Task: estimate the rev-vdW-DF2 result for an ordered monolayer of the thiol C7H8S (R-SH → RS* + H*, R = benzyl, H* on a surface anion) on unfunctionalized AlN(10-10) (packing density 4.32 molecules/nm², 2 per supercell) (remark: this kind of calculation missed its lab check; such tilts were far too large).
Answer: mean tilt angle θ of the tails relative to the surface normal 18 degrees